Simulation summary

At the DFT (r2SCAN) level, the sodium tungsten oxide Na₆WO₆ [R3̄] (calculated at 600 K) shows a frequency below which heat is carried (50%) of 65 cm-1 and a frequency below which heat is carried (90%) of 237 cm-1.
At the r²SCAN+rVV10 level, NbOI₂ [C2] (calculated at 600 K) shows a median free path (heat carriers) of 15 nm, a median speed (heat carriers) of 2.7 km/s and a median lifetime (heat carriers) of 6.9 ps.